Compound  Case  Method  Remark  Minimum log10 ratio of the uptake rate on Cu(111) to that on SiOCH at 150 °C  Minimum log10 ratio of the uptake rate on Cu(111) to that on SiOCH at 250 °C  Upper limit of log10(R_Cu(111)/R_SiOCH) for uptake at 150 °C  Upper limit of log10(R_Cu(111)/R_SiOCH) for uptake at 250 °C
Cu(111) (bare) versus SiOCH, represented by methylated amorphous SiO₂ with 2.8 Si–CH₃ and 1.4 OH per nm²  initial uptake of bis(ethylcyclopentadienyl)ruthenium after the inhibitor 1-octanethiol (100 Pa; a layer with a one-molecule gap in each cell wherever it stays), p_precursor = 10 Pa  transition-state theory on rev-vdW-DF2//r2SCAN+rVV10 (no better than guessing on published processes)  this method missed its lab check on sticking probabilities; first steps on ideal surfaces, not a film's selectivity; one patch of a glass that a learned potential made; the limits are for a further step that takes 1 s or no time; the slab may have a lower form; this approach missed its lab check on selectivity; uptake on Cu(111) is rough; uptake on SiOCH may be too high  -27.6  -20.8  -9.1  -8.3